Calculated properties

HCl-modified H:Si<sub>0.5</sub>Ge<sub>0.5</sub>(100)-(2×1) (0.8 added HCl/nm², originally one H per dimer atom), recoil ejection of SiCl from the surface, kick along the outward surface normal applied to SiCl as a unit, 1 Si-Si and 2 Si-Ge surface bonds, Si 1.93 Å beneath the topmost atom, 1.22 nm² supercell, T = 0 K by r2SCAN molecular dynamics (remark: not checked against measurements) => outward kinetic energy left to the SiCl once it has escaped (estimated after a recoil of 8.763 eV) 0.42 eV